Computed values

Sn2OI2 (space group Ibam) / DFT-HSE06 / calculated minimum direct energy gap 2.41 eV
monoclinic Mg2TaWN5 (magnesium tantalum tungsten nitride) (space group #8) / DFT-HSE06 / calculated minimum direct energy gap 1.99 eV
trigonal CoOF (space group #156) / r²SCAN+rVV10 / calculated minimum direct energy gap 1.78 eV
tetragonal ZnCN2 (space group #119) / DFT-HSE06 / calculated minimum direct energy gap 4.99 eV
rhombohedral Bi2Sn5I10 (bismuth tin iodide) (space group #166) / DFT-HSE06 / calculated minimum direct energy gap 0.60 eV
trigonal CdZn2P2 (cadmium zinc phosphide) (space group #164) / DFT-HSE06 / calculated minimum direct energy gap 1.62 eV
tetragonal Ba2OSe (space group #129) / DFT-HSE06 / calculated minimum direct energy gap 3.03 eV
monoclinic TaCl4 (tantalum chloride) (space group #12) / DFT-HSE06 / calculated minimum direct energy gap 2.15 eV
ZnCo3Fe8O16 (space group Pm) / r²SCAN+U / calculated minimum direct energy gap 1.74 eV
triclinic Lu(OH)3 (space group #1) / DFT-HSE06 / calculated minimum direct energy gap 6.55 eV
Ag2Fe3O2F7 (space group Ima2) / r²SCAN+U / calculated minimum direct energy gap 2.26 eV
HgBrF (space group P4/nmm) / DFT-HSE06 / calculated minimum direct energy gap 2.00 eV
Tl3PbInTe3 (space group Fmm2) / DFT-HSE06 / calculated minimum direct energy gap 0.06 eV
tetragonal PTeO4F (space group #85) / r²SCAN+D4 / calculated minimum direct energy gap 4.91 eV
CuAu-I ordered InGaAs2 (space group P-4m2) / DFT-HSE06 / calculated minimum direct energy gap 0.63 eV; vs expt.: Ga0.5In0.5As (alloy, F-43m): band gap 0.75 eV
trigonal CsAu3Se2 (cesium gold selenide) (space group #164) / DFT-HSE06 / calculated minimum direct energy gap 3.35 eV / mass per unit volume 7.09 g cm⁻³ / energy above the lowest-energy combination of other phases -57 meV atom⁻¹